Within DFT (r2SCAN), Mg7Co4CuH24 (space group R3m) is found to have a formation energy of -0.21 eV per atom.
Within DFT (r2SCAN), Ac2Ge2O7 (space group P21/c, #14) is found to have a formation energy of -2.83 eV per atom.